Computed values

Crystal & Case & Method & Remark & Result \\
\hline
(101) surface of α-cristobalite SiO$_2$ with 4.9 Q³ silanols/nm² & band of the wag of CH2 bonded to C and Si (mixed with the rock of CH3 bonded to C; one mode per cell) at the reacting site after the step O-H* + Si(nPr)Cl3 → O-Si(nPr)Cl2* + HCl, 1.6 nm² per periodic cell & rev-vdW-DF2 & not checked against measurements; the product may have lower forms & infrared intensity (per cell, field normal to the surface) 3.0 km/mol \\
otherwise H-covered Si(110) & band of the bend of SiH bonded to three Si (2 modes per cell) at the reacting site before the step SiH2Cl* → SiH* + HCl(g) (at two bonded surface atoms (Ge-SiH2Cl and Ge-H)), 1.3 nm² cell & r²SCAN+rVV10 & not checked against measurements & infrared intensity (per cell, field normal to the surface) 1.3 km/mol \\
amorphous InGaZnO$_4$ surface model (OH coverage = 6.9 nm⁻²) & band of the Hf-O stretch of OH bonded to Hf and In (mixed with the In-O stretch of OH bonded to Hf and In; one mode per cell) at the reacting site after the step O-HfCl3* + H2O → O-HfCl2(OH)* + HCl (earlier: HfCl4 binds at O-H and loses Cl as HCl), 1.2 nm² per periodic cell & PBEsol & not checked against measurements; one small patch, and a learned potential made the glass; other bonds also changed, which the equation doesn't show; the product may have lower forms; less sure, as it couples to atoms that were held; rough, from few k-points & infrared intensity (per cell, summed over both in-plane directions) 120 km/mol \\
Ru(0001) covered by a quarter monolayer of hcp-hollow O in a (2×2) structure & band of the in-plane vibration of H bonded to three Ru (the higher in wavenumber of 2 such; 2 modes per cell) at the reacting site after the step H2 → H* + H* (H2 dissociates at a bond to H), 1.0 nm² per periodic cell & r²SCAN+rVV10 & not checked against measurements; the product may have lower forms & infrared intensity (per cell, field normal to the surface) 0.0 km/mol \\
β-Si$_3$N$_4$(0001) surface terminated with 6.0 OH and 6.0 NH per nm² & band of the Si-O stretch of O bonded to Hf and Si (mixed with the Hf-O stretch of O bonded to Hf and Si; one mode per cell) at the reacting site after the step O-H* + HfCl4 → O-HfCl3* + HCl, 1.5 nm² per periodic cell & rev-vdW-DF2 & not checked against measurements; the product may have lower forms & infrared intensity (per cell, field normal to the surface) 340 km/mol \\